Computed values

With SevenNet-0 (machine-learned potential), we obtain for KCrAs2O7 (C2) a volume per atom of 18 Å3/atom.
Calculations on CuSe3 (P4/mmm) with PET-OMAD-S (machine-learned potential) yield a volume per atom of 22 Å3/atom.